DFT results

At the r²SCAN+rVV10 level, the TaN/o-Hf₀.₅Zr₀.₅O₂/TaN stack in short circuit ((001)-oriented Pca2_1 film, Ta-terminated (111) electrodes) (8 cation planes thick, ordered alloy, rock-salt TaN strained to fit the film, abrupt single-domain model, polarization counted from cubic fluorite, with 1/2 O removed and 1/2 F added for each outermost cation at its top interface, polarized away from the top interface, at the interface that the polarization points toward) (remark: not checked against measurements) shows an areal density of contacts from the film's O to the electrode's Ta of 11.4 per nm², a shortest length of contacts from the film's O to the electrode's Ta of 2.02 Å, a mean length of contacts from the film's O to the electrode's Ta of 2.14 Å, an areal density of contacts from the film's Zr to the electrode's Ta of 13.9 per nm², a shortest length of contacts from the film's Zr to the electrode's Ta of 2.88 Å and a mean length of contacts from the film's Zr to the electrode's Ta of 3.24 Å.